DFT results

- AlMnNiRu [F-43m, cubic], point defect Fe_Ru, 1 in 8: r2SCAN meta-GGA ΔE_sub 0.88 eV
- Ga4P3As [Pm], S substituting for P (site 5 of 6), 1 in 12: DFT-LDA (remark: doubtful: it includes the strain energy of another functional's geometry) ΔE_sub 0.26 eV
- Bi3SbTe6 [P21/m, monoclinic], point defect Si_Bi (site 2 of 3), 1 in 12: r²SCAN+D3(BJ) (remark: doubtful: it includes the strain energy of another functional's geometry) ΔE_sub 1.40 eV
- As3Ba2Pd3 [Immm, orthorhombic], point defect Cs_Ba (next to 8 As and 6 Pd), 1 in 8: PET-MAD-S 1.6 (machine-learned potential) ΔE_sub 2.83 eV
- AlHfRh [Pnma, orthorhombic], point defect In_Al, 1 in 8: PET-MAD-S 1.6 (machine-learned potential) ΔE_sub 0.97 eV
- AgAlSe4Sn [Imma, orthorhombic], point defect P_Se (next to 1 Ag, 2 Al and 1 Sn), 1 in 16: DFT (PBEsol) ΔE_sub 1.53 eV
- zinc-blende CdSe [F-43m], Au substituting for Cd, 1 in 16: HSE06 hybrid DFT (remark: doubtful: it includes the strain energy of another functional's geometry) ΔE_sub 2.72 eV
- AuBi6Pd3Sb2 [R-3, rhombohedral], point defect Zn_Au, 1 in 4: r2SCAN meta-GGA ΔE_sub 0.54 eV
- AgO3Te [P21/m, monoclinic], point defect Bi_Te (6-fold site), 1 in 8: r²SCAN+D3(BJ)-ATM (remark: doubtful: it includes the strain energy of another functional's geometry) ΔE_sub 1.45 eV
- Al2FeMn [P4/mmm, tetragonal], point defect Pt_Fe, 1 in 8: SevenNet-l3i5 (machine-learned potential) ΔE_sub -0.86 eV
- Bi2Hf3Pd4Sb2 [Fmm2, orthorhombic], point defect Sc_Hf (site 2 of 2), 1 in 9: GAM (remark: doubtful: it includes the strain energy of another functional's geometry) ΔE_sub -0.82 eV
- LuAgSn [P31m], Ga substituting for Sn (next to 3 Ag and 6 Lu), 1 in 9: DFT (PBEsol) ΔE_sub 0.15 eV